Simulation summary

compound, space group, case, method, result
BN, F-43m, "Be on B's site next to C on B's site, charge 0, Cs symmetry, atom: the defect's C, with 4 N as neighbours", PBEsol at r2SCAN's lattice, highest single-atom vibrational wavenumber with all other atoms frozen 982 cm-1
wurtzite GaN, P63mc, "B on Ga's site next to interstitial Ga, charge 0, Cs symmetry, atom: the defect's B, with 1 N and 2 Ga as neighbours", DFT-r2SCAN, highest single-atom vibrational wavenumber with all other atoms frozen 1218 cm-1; middle principal Einstein frequency of the atom with the rest of the lattice held fixed 659 cm-1; lowest vibrational wavenumber from the single-atom partial Hessian (all other atoms frozen) 363 cm-1
quartz (O2Si), P3221, "Mg_Si–S_O pair, charge +2, C1 symmetry, atom: the defect's S, with 2 O and 1 Si as neighbours", DFT-r2SCAN, highest single-atom vibrational wavenumber with all other atoms frozen 548 cm-1; middle principal Einstein frequency of the atom with the rest of the lattice held fixed 508 cm-1; lowest vibrational wavenumber from the single-atom partial Hessian (all other atoms frozen) 338 cm-1
4H-CSi, -, "S_C–S_C pair, 4H polytype, charge 0, Cs symmetry, atom: the defect's S, with 4 Si as neighbours", PBEsol at r2SCAN's lattice, highest single-atom vibrational wavenumber with all other atoms frozen 401 cm-1